Calculations on hexagonal ordered W₀.₅Mo₀.₅S₂ in P-6m2 with r²SCAN+SOC (remark: The undoped crystal's own electrons and holes change the coefficient by 10 μV/K or more up to 10¹⁸ per cm³ at 900 K, and the second set's often at heavier doping and lower temperature too. Those values hang on the gap, and on giving electrons and holes the same relaxation time. r2SCAN usually makes a gap too narrow. HSE06 gives these bands a gap of 1.34 eV) yield an intrinsic carrier concentration at 600 K of 8.1e+15 per cm³ and an intrinsic carrier concentration at 900 K of 3.7e+17 per cm³.